| formula | space group | system | method | remark | conduction-band effective mass [m_0] |
|---|---|---|---|---|---|
| zinc selenate | I41/a | - | r2SCAN meta-GGA | - | 0.37 |
| ZrTiGe2O8 | I-4 | +1.2% (001) biaxial strain | DFT (PBEsol) | doubtful | 6.63 |
| C4H9N7 | P21/m | under an applied pressure of 4 GPa | PBEsol+D3 | doubtful | 3.06 |
| SrMgO4 | C2 | +0.5% (100) biaxial strain | r2SCAN meta-GGA | - | 1.47 |
| C8O4Se2 | Pca21 | - | HSE06+D3(BJ) | - | 2.51 |
| auric chloride | P21/c | - | r²SCAN+D3(BJ) | - | 2.01 |
| Lu6TeO12 | R-3 | - | HLE16 | - | 1.26 |
| ilmenite cadmium metastannate | - | under uniaxial strain of -2.4% in the [1-100] direction | r2SCAN meta-GGA | - | 0.21 |
| BiSeI | P21/m | -1% biaxial strain in the (100) plane | LAK | - | 0.27 |
| Mg2RuH6 | Fm-3m | under an applied pressure of 6 GPa | DFT (PBEsol) | - | 0.69 |
| CoAu3C6N6 | P-31m | - | MS1 | - | 1.56 |
| Cd2ZnSSe2 | Cmc21 | under uniaxial strain of +2.4% in the [100] direction | r2SCAN meta-GGA | - | 0.13 |
| Ba2CrNbO6 | Fm-3m | under uniaxial strain of -0.8% in the [111] direction | DFT (PBEsol) | not the ground state | 0.57 |
| C4H10N4O2 | P-1 | under an applied pressure of 2 GPa | r²SCAN+D3(BJ) | doubtful: the cell may not be fully relaxed | 1.64 |
| KCd2F5 | Immm | - | DFT (PBEsol) | - | 0.46 |
| BiAlB2O6 | C2 | shear strain of +3.38% between the [100] and [010] directions | DFT (PBEsol) | - | 0.86 |
| alpha-cristobalite germanium oxide | - | -2.4% uniaxial deformation along [110], cell otherwise fixed | HSE06 hybrid DFT | - | 0.44 |
| SbP3Se6 | P21/m | - | r²SCAN+D3(BJ) | - | 0.25 |
| MgBi2O4 | C2/m | at 4.5 GPa | HSE06 hybrid DFT | - | 0.67 |
| Ca4As2BrI | R-3m | - | MGGAC | - | 0.46 |
| carbon ditelluride | Pbcn | under an applied pressure of 1 GPa | HSE06+D3(BJ) | - | 0.38 |
| hafnon (hafnium(IV) silicate) | - | under uniaxial strain of +0.5% in the [001] direction | GLLB-SC | doubtful: the result may have an error that comes from the set-up or the analysis | 2.02 |
| Mo3S4Se2 | Cm | +3% biaxial strain in the (001) plane | OFR2 | doubtful | 0.69 |
| Sc3GaAl3N7 | R3m | under uniaxial strain of +1% in the [1-100] direction | DFT (PBEsol) | doubtful | 0.43 |